DFT results

* Ba2Hg2O3I2 (C2/m): DFT (LDA) net magnetic moment μ 0.0 μB/atom
* triclinic Li2CoF4 (P1): DFT-r2SCAN crystal density 3.43 g/cm3, energy above the lowest-energy combination of other phases 43 meV per atom, energy of cohesion 4.36 eV atom⁻¹
* hexagonal Cs2VF6 (P63mc): r2SCAN+rVV10 transport spin polarization for the optimal current direction 0.0 %, maximum altermagnetic spin splitting 0.00 eV, average altermagnetic spin splitting 0.000 eV, stabilization energy of the best altermagnetic state over the best non-altermagnetic state 0.0 meV per magnetic atom
* rhombohedral bismuth sodium titanate (NaBiTi2O6) (R3): DFT-r2SCAN clamped-ion permittivity ε_∞ computed with the r2SCAN functional 5.92
* hexagonal CoPO3F (P63mc): r2SCAN+rVV10 mean atomic volume 11 Å³ per atom
* orthorhombic RbYHgS3 (Cmcm): r2SCAN+rVV10 formation energy from the elements -1.5 eV atom⁻¹
* triclinic Li5V2Mo3O10 (P1): r2SCAN+U+rVV10 formation energy from the elements -2.2 eV atom⁻¹
* VCl2 (P-31c): r2SCAN+U+rVV10 formation energy from the elements -1.6 eV atom⁻¹ [measured: VCl2 (CdI2 type, P-3m1): formation enthalpy -110 kcal/mol (298 K)]
* Li2NdTl (Fm-3m): DFT-r2SCAN mean atomic volume 21 Å³ per atom
* hexagonal YTiB4 (P6/mmm): DFT-r2SCAN crystal density 4.90 g/cm3, energy above the lowest-energy combination of other phases 28 meV per atom, energy of cohesion 6.44 eV atom⁻¹, density of states at the Fermi level 0.24 per eV per atom
* cesium silver iron chloride double perovskite: DFT-HSE06 formation energy from the elements -1.5 eV atom⁻¹
* orthorhombic Mn2RuPd7Pt2 (Cmmm): DFT-r2SCAN mean atomic volume 15 Å³ per atom
* Mn2SiS4 olivine: DFT-r2SCAN crystal density 3.21 g/cm3, energy above the lowest-energy combination of other phases -5 meV per atom, energy of cohesion 4.25 eV atom⁻¹ [measured: Mn2SiS4 (phase not stated): density 3.157 g/cm³ (single crystal, orthorhombic, X-ray density)]
* cubic Ba3Rh4Ge4 (I-43m): DFT-PBE mean atomic volume 23 Å³ per atom
* tetragonal Pa2Ir2In (P4/mbm): DFT-r2SCAN crystal density 14.94 g/cm3, energy above the lowest-energy combination of other phases -96 meV per atom, energy of cohesion 6.76 eV atom⁻¹, density of states at the Fermi level 1.03 per eV per atom
* CsRbK4O3 (I4mm): DFT-r2SCAN formation energy from the elements -1.1 eV atom⁻¹
* elpasolite K2LiScF6 (Fm-3m): the Bethe-Salpeter equation (on r2SCAN's bands) E_b^BSE (lowest singlet exciton) 3.438 eV, energy offset ΔE of the lowest optically bright exciton from the lowest singlet state 355 meV, total oscillator strength density of the lowest-lying bright exciton 0.91 per nm³, oscillator strength of the first bright exciton along its strongest polarization direction 0.9 per nm³, energy of the lowest singlet exciton relative to the lowest triplet 217.6 meV
* AlMoO4 (C2/m): r2SCAN+U bulk modulus 256 GPa
* trigonal Cs2NiI6 (P-3m1): r2SCAN+rVV10 formation energy from the elements -0.8 eV atom⁻¹
* AcF3 (P63/mmc): DFT-r2SCAN net magnetic moment μ 0.0 μB/atom
* tetragonal MgHgTe2 (P-4m2): DFT-HSE06 calculated E_gap 1.4 eV
* tetragonal NiMnF4 (I41md), double counting: following, kelvin: 600: PBEsol+DMFT at 600 K magnetic-ion contribution to the states at the poorer edge of the DMFT gap (0 if there is no gap or a wide band sets it) 0.0 %
* MgVF6 (P-1): r2SCAN+U calculated E_gap 1.4 eV
* SrNb2O6 (P63/mcm): DFT-r2SCAN (remark: without LO-TO splitting) ω_max(Γ) 743 cm^-1